First-principles data

Task: estimate the DFT-r2SCAN result for ScZrPd2 (space group Fm-3m).
Answer: states at the Fermi level 0.81 per eV per atom

Q: What does DFT-r2SCAN give for Hf2TiPd4As4 (space group Pm)?
A: The states at the Fermi level per eV per atom of its element (Hf 5d) is 0.17, the states at the Fermi level per eV per atom of its element (Ti 3d) is 0.40, the states at the Fermi level per eV per atom of its element (Pd 4d) is 0.074, the states at the Fermi level per eV per atom of its element (As 4s) is 0.005 and the states at the Fermi level per eV per atom of its element (As 4p) is 0.073.

Task: estimate the DFT-r2SCAN result for Ti3PdN (space group Pm-3m).
Answer: states at the Fermi level per eV per atom of its element (Ti 3d) 0.57, states at the Fermi level per eV per atom of its element (Pd 4d) 0.21 and states at the Fermi level per eV per atom of its element (N 2p) 0.023

Task: estimate the DFT-r2SCAN result for Sr8ZnAl2 (space group C2/m) (remark: metallic, and in good metals electrons carry most of the heat).
Answer: bulk over shear modulus 1.57, longitudinal sound speed 3.31 km/s, transverse sound speed 1.94 km/s, mean sound speed 2.15 km/s, Debye temperature 188 K and minimum lattice thermal conductivity 0.34 W/(m K)

Task: estimate the r2SCAN+rVV10 result for C17H17ClO4 (space group P-1).
Answer: hole mass (at 4° from b) 6.1 m_e

Task: estimate the DFT-r2SCAN result for MgRu6As4 (space group P-6m2).
Answer: reflectance (450 nm) 44 %, reflectance (550 nm) 50 %, reflectance (633 nm) 54 % and reflectance (650 nm) 54 %

Q: What does DFT-HSE06 give for CaY4Si3O13 (space group P63)?
A: The calculated least direct gap is 6.44 eV and the calculated band gap with spin-orbit coupling is 6.44 eV.

Task: estimate the DFT-r2SCAN result for Rb3CaAs2O6 (space group P-3m1).
Answer: mean Bader charge (Rb) 0.84 e, mean Bader charge (Ca) 1.64 e, mean Bader charge (As) 1.78 e and mean Bader charge (O) -1.29 e